First-principles data

Within optB88-vdW, a neutral Pt-on-S antisite (site 2 of 4) in NbSnPt2S8 (C2/m) (24-atom cell, from the pure elements) (remark: doubtful: it includes the strain energy of another functional's geometry) is found to have a defect formation enthalpy ΔHf of 1.27 eV.

The Srᵢ⁰ defect in SrRhAs (P6₃/mmc, No. 194) (24-atom simulation cell, with respect to the elemental phases) was studied in PBEsol, where its defect formation enthalpy ΔHf equals 2.39 eV.

The Vac_Zn⁰ defect in Ag₅ZnIn (P4/mmm, No. 123) (28-atom simulation cell, with respect to the elemental phases) was studied in MACE-MPA-0 (machine-learned potential), where its defect formation enthalpy ΔHf equals 0.64 eV.

Within MACE-MPA-0 (machine-learned potential), the Heᵢ⁰ defect in Cr₂Ta₂C₃ (P1̄, No. 2) (35-atom simulation cell, with respect to the elemental phases) (remark: doubtful) is found to have a defect formation enthalpy ΔHf of 0.31 eV.

Within r²SCAN+D3(BJ), the Vac_Mg⁰ defect in MgZr₃C₂ (P6₃/mmc, No. 194) (36-atom simulation cell, with respect to the elemental phases) is found to have a defect formation enthalpy ΔHf of 2.00 eV.

The Vac_S⁰ defect (5-fold site) in KThCuS₃ (Cmcm, No. 63) (36-atom simulation cell, with respect to the elemental phases) was studied in r²SCAN+D4 (remark: doubtful: it includes the strain energy of another functional's geometry), where its defect formation enthalpy ΔHf equals 4.55 eV.

Within HSE06, the Vac_F⁰ defect (2-fold site) in Ra₂MgF₆ (I4/mmm, No. 139) (45-atom simulation cell, with respect to the elemental phases) (remark: doubtful: it includes the strain energy of another functional's geometry) is found to have a defect formation enthalpy ΔHf of 6.78 eV.

The Vac_In⁰ defect (site 1 of 2) in ordered In₀.₃₇₅Ga₀.₆₂₅Sb (P4̄m2, No. 115) (32-atom simulation cell, with respect to the elemental phases) was studied in PBEsol (remark: doubtful), where its defect formation enthalpy ΔHf equals 1.47 eV.

Within HSE06, the Vac_C⁰ defect (next to 6 W) in Ta₃W₃C₂N₄ (P3m1, No. 156) (48-atom simulation cell, with respect to the elemental phases) (remark: doubtful: it includes the strain energy of another functional's geometry) is found to have a defect formation enthalpy ΔHf of 2.22 eV.

Within r²SCAN+D3(BJ), the Vac_N⁰ defect in willemite-II Si₃N₄ (28-atom cell, N-rich growth conditions) (remark: doubtful: it includes the strain energy of another functional's geometry) is found to have a defect formation enthalpy ΔHf of 5.93 eV.

A neutral W-on-Te antisite in WMo2S5Te (P3m1) (36-atom cell, from the pure elements) was studied in rVV10, where its defect formation enthalpy ΔHf equals 3.99 eV.

Within OFR2, the Pd_Te⁰ defect (next to 3 Pd) in ZrPdTe₄ (P3̄m1, No. 164) (24-atom simulation cell, with respect to the elemental phases) (remark: doubtful: it includes the strain energy of another functional's geometry) is found to have a defect formation enthalpy ΔHf of 1.46 eV.